Calculated properties

| Compound | Case | Theory | Remark | Segregation energy from an interstitial site in bulk Ru (negative if bound) [eV] |
|---|---|---|---|---|
| C at the (10-11)[1-210] symmetric tilt grain boundary of hcp Ru | lowest-energy interstitial site, one solute atom per 0.66 nm² | r2SCAN | this method missed its lab check | -0.45 |
| O at the coincidence interface of Ru(0001) with N-terminated TiN(111) | substituting on the most open Ru site, one solute atom per 1.01 nm², matched at 16:13 surface cells, rotated by 13.9°, TiN strained by 0.3% and 0.3% | r2SCAN | not checked against measurements; an idealized interface, with no sites tried inside the TiN; the solute relaxes over 1 Å off that site | -0.04 |